wurtzite ZnO, defect pair of interstitial H and a substitutional N impurity at the O site (H_i–N_O), charge +1, spin 1/2, about Cs symmetry, nucleus: Zn with 3 O at 1.89 to 1.91 Å, 1 H at 2.17 Å and 1 N at 2.30 Å, 2.3 Å from the atom with the most spin / HSE06 / quadrupole coupling eQVzz/h of ⁶⁷Zn 55.4 MHz / field-gradient asymmetry η 0.05 / net spin on the atom (in its Voronoi cell) 0.037 electrons / net s spin on the atom (in its PAW sphere) -0.008 electrons / net p spin on the atom (in its PAW sphere) 0.012 electrons / net d spin on the atom (in its PAW sphere) 0.029 electrons